We ran DFT-PBEsol on the Ti-Ta-Nb-Mo compound TiTaNbMo6 (P312) (-0.75% (0001) biaxial strain) and found that its DOS near EF (about ±0.2 eV) is 0.675 states/eV per atom, its strain energy is 1.486 meV per atom and its mean in-plane stress σ∥ (positive = tensile) is -1.859 GPa. When MnSiN2 (P63/mmc) is calculated with HISS (remark: not the ground state; without LO-TO splitting), the top zone-centre optical mode is 1039 cm-1.